Calculated properties

The band of the N-H stretch of hydrogen-bonded NH2 bonded to two Si (the higher in wavenumber of 2 such; one mode per cell) at the reacting site before the step N-MoF5* + N2H4 → N-MoF4(NHNH2)* + HF (earlier: MoF6 binds at N-H and loses F as HF; one surface proton had also moved) on NH2/NH-terminated β-Si3N4(0001) (6.0 NH2 nm⁻², 6.0 NH nm⁻²) (1.5 nm² surface cell) was studied in rev-vdW-DF2, where its mean bond distance of the stretching bonds equals 1.056 Å.
The band of the Si-H stretch of SiH bonded to three Si (one mode per cell) at the reacting site after the step NH3(g) → NH2* + H* (at two bonded surface atoms (bare Si and bare Si)) on otherwise H-saturated Si(110) surface (1.3 nm² surface cell) was studied in rev-vdW-DF2 (remark: the product may have lower forms), where its mean bond distance of the stretching bonds equals 1.508 Å.
Within r2SCAN+rVV10, the band of the symmetric C-H stretch of CH2 bonded to C and Si (one mode per cell) at the reacting site after the step O-H* + Si(nPr)(OMe)3 → O-Si(nPr)(OMe)2* + MeOH on amorphous SiO2 with 4.1 OH/nm² (1.5 nm² surface cell) (remark: one small patch, and a learned potential made the glass; the product may have lower forms) is found to have a mean bond distance of the stretching bonds of 1.099 Å and a Cartesian interatomic force constant along the bond of 28.7 eV/Å².
The band of the O-H stretch of OH bonded to Hf (one mode per cell) at the reacting site before the step O-H* + Hf(OMe)4 → O-Hf(OMe)3* + MeOH on hydroxylated monoclinic HfO2(-111), with 2.3 terminal OH and 2.3 bridging OH per nm² (1.3 nm² cell) was studied in r2SCAN+rVV10, where its mean bond distance of the stretching bonds equals 0.961 Å and its Cartesian interatomic force constant along the bond equals 49.7 eV/Å².
The band of the antisymmetric C-H stretch of CH3 bonded to N (the lower in wavenumber of 2 such; 9 modes per cell) at the reacting site after the step Ge-H* + Hf(NMe2)4 → Ge-Hf(NMe2)3* + HNMe2 on Ge(100)-(2×1) with the dangling bond of each dimer atom saturated by H (1.3 nm² surface cell) was studied in rev-vdW-DF2 (remark: the product may have lower forms), where its mean bond distance of the stretching bonds equals 1.109 Å.
Within PBEsol, the band of the symmetric C-H stretch of CH2 bonded to C and S (one mode per cell) at the reacting site after the step EtSH → SEt* + H* (EtSH dissociates at a bond to H) on bare Ru(0001) (1.0 nm² cell) (remark: the product may have lower forms) is found to have a mean bond distance of the stretching bonds of 1.103 Å.